h-boron nitride (space group P63/mmc, no. 194), complex of the B vacancy and C substituting for B, defect charge 0, spin quantum number S = 1, quasi-Cs symmetry, lattice fixed at experiment / PBEsol on HSE06 geometries (remark: not fully relaxed) / sum of B atomic spin populations: 0.06 electrons / sum of C atomic spin populations: 0.00 electrons / sum of N atomic spin populations: 1.94 electrons